{"formula": "SiHCH3* → CH3* + SiH* on Co(0001)", "xc": "harmonic transition-state theory on rev-vdW-DF2", "remark": "this method missed its lab check on barriers", "log10 of the forward rate constant in s⁻¹ at 200 °C": 0.3, "log10 of the forward rate constant in s⁻¹ at 300 °C": 2.4, "log10 of the forward rate constant in s⁻¹ at 400 °C": 3.8, "log₁₀(k_−1/s⁻¹), reverse step, per site with θ = 1 for each reacting adsorbate, T = 300 °C": 7.1}
{"formula": "ferroelectric orthorhombic (Pca2_1) Hf0.5Zr0.5O2(001) sandwiched between short-circuited Si-terminated WSi2(001) electrodes", "case": "8 cation planes thick, ordered alloy, tetragonal WSi2 strained to fit the film, abrupt single-domain model, polarization counted from cubic fluorite, polarized from bottom to top, with one O moved from the film's outermost layer into the electrode at the bottom interface, one per 53 Å², neutral cell, planes counted from the interface that the polarization points away from", "xc": "r2SCAN+rVV10", "remark": "not checked against measurements", "band shift ΔE in cation layer 7 (defective minus pristine, Fermi levels aligned) [eV]": -0.02, "band shift ΔE in cation layer 8 (defective minus pristine, Fermi levels aligned) [eV]": -0.01}
{"formula": "amorphous InGaZnO4 with 6.9 OH per nm²", "case": "reaction SiMe3(NMe2) → SiMe3* + NMe2* (SiMe3(NMe2) = (dimethylamino)trimethylsilane), 1.16 nm² cell", "xc": "HSE06-D3(BJ)//r2SCAN+rVV10", "remark": "not checked against measurements; one patch of a glass that a learned potential made; the slab has a lower form", "reaction energy to the adsorbed products, relative to the separated reactants [eV]": -1.51}
{"formula": "InSb", "sg": "F-43m", "case": "Y on In's site at the intrinsic stacking fault on (111), charge 0", "xc": "r2SCAN (VASP)", "Bader charge on Y at the site closest to the fault plane [e]": 1.7, "minimum Y–Sb separation for the site nearest the fault plane [Å]": 2.979, "off-site shift Δr(Y) at the site closest to the fault [Å]": 0.05, "QTAIM charge of Y at a site remote from the fault [e]": 1.7, "smallest yttrium–antimony separation well away from the fault [Å]": 2.975, "off-center displacement of Y far from the fault [Å]": 0.01}
{"formula": "the reaction C2H5* → CH3* + CH2* on Ir(211)", "xc": "r2SCAN+rVV10//rev-vdW-DF2", "remark": "the same calculation in rev-vdW-DF2 missed its lab check", "reaction barrier measured from the adsorbed reactant [eV]": 1.03}
{"formula": "wurtzite AlN doped with 16.7% Sc on the cation sites", "case": "cell and ions relaxed to zero stress, single Al40Sc8N48 SQS cell", "xc": "HSE06", "remark": "this method missed its lab check", "computed band gap (counting any defect levels) [eV]": 5.2}
{"formula": "Si•(O₂Si) dangling bond near the Si(111)/SiO2 boundary", "case": "1.4 Å into the amorphous SiO2 from interface 1, total charge 0, reaction: Si• + NH3 → Si-NH2 + H", "xc": "r²SCAN", "remark": "one path at one site in one model; the released atom ends up bonded, not free; an end point may not be fully relaxed; more than one step, with one saddle converged; not checked against measurements", "transition-state energy relative to the isolated neutral dangling bond and gas-phase NH3 [eV]": 0.13}
{"formula": "polar Pca2₁ HfO2 containing Sc on 12.5% of cation sites together with compensating O-site vacancies on 3.12% of O sites", "case": "(111) thin film under -2% epitaxial strain, equal biaxial, one Hf28Sc4O62 SQS supercell, single-domain, Cartesian 1 along the longest lattice vector of the polar cell, 3 along +P with fluorite as the zero of polarization", "xc": "r2SCAN+rVV10", "remark": "not checked against measurements", "effective thin-film piezoelectric coefficient d33,f (substrate-clamped, along the surface normal) [pm/V]": -3.49}